First-principles data

[HSE06@PBE] ordered Si0.5Ge0.5 (0001) in No. 187, 6.4 Å layer with hydrogen surface passivation: computed minimum vertical band gap = 1.886 eV
[PBEsol+D3] Au2S4SnSr (0 1 0) in No. 23, 15.2 Å slab: computed minimum vertical band gap = 1.316 eV
[LDA] Br4CaTl2 in No. 12: computed minimum vertical band gap = 3.286 eV
[HSE06] CdSn2S3 in Imm2, sheet, 1 layer: computed minimum vertical band gap = 1.825 eV
[BEEF-vdW] LiPoO2Br in P21/m, (010) surface, 6.1 Å film: computed minimum vertical band gap = 2.794 eV
[LDA] GeMoO4 (1 1 0) in No. 109, 4.5 Å slab: computed minimum vertical band gap = 2.238 eV
[HSE06] Ca2Hf3O8 (1 0 0) in No. 12, 5.2 Å slab: computed minimum vertical band gap = 4.591 eV
[HSE06@PBE] Cd2SeTe in Pmn21, (100) surface, 6.7 Å film: computed minimum vertical band gap = 2.170 eV